Computed values

amorphous InGaZnO₄ quenched at 270 K/ps, O atom (bonded to 4 In at 2.18 to 2.27 Å), melt-quench model no. 8, without defects by DFT (r2SCAN) (remark: such values missed their lab check; a learned potential made the glass) → oxygen-17 quadrupolar coupling C_Q -1.99 MHz, quadrupolar asymmetry parameter ηQ 0.34